DFT results

| compound | space group | method | long-wavelength refractive index | ε<sub>inf</sub> | n at 589 nm | Δn (long-wavelength limit) | birefringence value (Δn) at λ = 589 nm | direct absorption onset at α = 1 μm⁻¹ [eV] |
|---|---|---|---|---|---|---|---|---|
| VTlCl<sub>2</sub>F | P4/mmm | r²SCAN+U shifted to the HSE06 gap | 1.97 | 3.88 | 2.02 | 0.038 | 0.039 | 3.73 |